DFT results

According to HSE03, Hf9InGa26 (I-4m2) has a DOS within ~0.4 eV of E_F of 0.232 states/eV per atom.